Calculated properties

With r2SCAN+rVV10, we obtain for Cd3Te2Se (Imm2) a density of 5.73 g/cm³, an energy above competing phases of 8 meV/atom and a cohesive energy of 2.53 eV/atom.
Calculations on NiSnTe3 (P6_3/mmc) with r2SCAN+rVV10 yield a density of 6.69 g/cm³, an energy above competing phases of 154 meV/atom, a cohesive energy of 3.28 eV/atom and a states at Fermi level of 0.60 per eV per atom.